| crystal | symmetry | system | theory | result |
|---|---|---|---|---|
| GeSi2N4 | Pm | (100)-plane biaxial strain: +1.5%, cell clamped out of plane | GGA-PBE | mean distance to the closest neighbouring atom 1.773 Å; min. Ge–1NN distance 1.837 Å; maximum distance from Ge to its first-shell neighbors 1.884 Å |
| TaMoAs2I2 | Cm | +2% [010] uniaxial strain, lateral dimensions fixed | PBE+D3(BJ) | mean distance to the closest neighbouring atom 2.630 Å; min. Mo–1NN distance 2.551 Å; maximum distance from Mo to its first-shell neighbors 2.783 Å |
| AlS | - | sheet | r2SCAN meta-GGA | mean distance to the closest neighbouring atom 2.309 Å; vertical distance between the top and bottom atoms 2.914 Å; cell length a 3.594 Å; lattice parameter b 9.833 Å; average nearest-neighbor distance at the 3-coordinate S site 2.320 Å |
| CdS2 | Pa-3 | on the lattice of ZnS2 | GGA-PBE | mean distance to the closest neighbouring atom 2.205 Å; average nearest-neighbor distance at the 6-coordinate Cd site 2.551 Å |
| YCl | - | 2D form, both in-plane lattice constants changed by +2.4% | GGA-PBEsol | mean distance to the closest neighbouring atom 2.754 Å; vertical distance between the top and bottom atoms 6.214 Å; min. Cl–1NN distance 2.754 Å; maximum distance from Cl to its first-shell neighbors 2.754 Å |
| Ti3S5Se | - | 2D form, in the unit cell of Hf3S5Se | GGA-PBEsol | mean distance to the closest neighbouring atom 2.432 Å; vertical distance between the top and bottom atoms 2.785 Å; average nearest-neighbor distance at the 6-coordinate Ti site 2.479 Å |
| BaZrS3 | P63/mmc | in the unit cell of BaZrSe3 | GGA-PBE | mean distance to the closest neighbouring atom 2.795 Å; average nearest-neighbor distance at the 2-coordinate S site 2.590 Å |
| Zr5C2N3 | C2/m | shear strain of +3.6% between the [010] and [100] directions | GGA-PBE | mean distance to the closest neighbouring atom 2.276 Å; min. N–1NN distance 2.268 Å; maximum distance from N to its first-shell neighbors 2.397 Å |